DFT results

When BiFe₂V₂Sb [P4̄m2] is calculated with SevenNet-0 (machine-learned potential), the VFeSb–VFeBi mixing energy (F4̄3m endmembers as reference) is 2.658 meV per atom.